Q: What does transition-state theory on r2SCAN+rVV10 give for Pt adatom at a close-packed Ag(100) step (remark: this method missed its lab check on barriers; the adatom is metastable, as it's lower once it enters or rearranges the surface)?
A: The single-path hop rate of a step-attached adatom along the step foot at 25 °C is 310 s⁻¹, the single-path hop rate of a step-attached adatom along the step foot at 100 °C is 31000 s⁻¹, the single-path hop rate of a step-attached adatom along the step foot at 250 °C is 5.8e+06 s⁻¹ and the single-path hop rate of a step-attached adatom along the step foot at 400 °C is 1.1e+08 s⁻¹.